KSrCdBr₅ (C2/c) by r2SCAN+rVV10 -> average partial charge on potassium by Bader partitioning 0.87 e, average partial charge on strontium by Bader partitioning 1.59 e, average partial charge on cadmium by Bader partitioning 1.04 e, average partial charge on bromine by Bader partitioning -0.70 e